DFT results

According to r²SCAN+U, MgMnP4O12 [C2/c, monoclinic] has an average on-site IFC (Mg) of 148 N/m, an average on-site IFC (Mn) of 160 N/m, an average on-site IFC (P) of 1044 N/m and an average on-site IFC (O) of 397 N/m.